LAK on r2SCAN geometries gives an O atom (bonded to 3 Ga; 2.72 Å from the defect) at an O vacancy holding one H (charge -1; as H on metal; the missing O was bonded to 3 Ga; nearest metals Ga at 1.7 Å, Ga at 1.9 Å, Ga at 2.1 Å, Ga at 3.1 Å and Ga at 3.3 Å) in Ga2O3 with an amorphous structure (remark: such values missed their lab check; a learned potential made the glass; metals trap two of the electrons; includes a lasting rearrangement of the glass) an oxygen-17 quadrupolar coupling C_Q of 5.25 MHz.
HSE06 on r2SCAN geometries gives an O atom (bonded to 4 In; 3.15 Å from the defect) at an O vacancy (charge 0; the missing O was bonded to 3 In; nearest metals In at 1.7 Å, In at 2.1 Å, In at 3.4 Å, In at 3.6 Å and In at 3.8 Å) in a-InZnO (In:Zn = 2:1) (remark: such values missed their lab check; a learned potential made the glass; it may ionize in a larger cell) an oxygen-17 quadrupolar coupling C_Q of 3.41 MHz.
LAK on r2SCAN geometries gives an O atom (bonded to 2 In and 2 Zn; 2.58 Å from the defect) at interstitial H (charge -1; as H on metal; nearest metals Zn at 1.7 Å, Zn at 2.0 Å, In at 2.0 Å, In at 2.8 Å and Zn at 3.3 Å) in a-InZnO (In:Zn = 1:2) (remark: such values missed their lab check; a learned potential made the glass; it may ionize in a larger cell; usually not the lowest form at this charge) an oxygen-17 quadrupolar coupling C_Q of -1.65 MHz.
r2SCAN gives an O atom (bonded to 3 Ga; 2.71 Å from the defect) at an O vacancy (charge +2; the missing O was bonded to 3 Ga; nearest metals Ga at 1.9 Å, Ga at 2.2 Å, Ga at 2.3 Å, Ga at 3.0 Å and Ga at 3.5 Å) in a-GaZnO (Ga:Zn = 5:1) (remark: such values missed their lab check; a learned potential made the glass) an oxygen-17 quadrupolar coupling C_Q of 4.23 MHz and a η (EFG) of 0.50.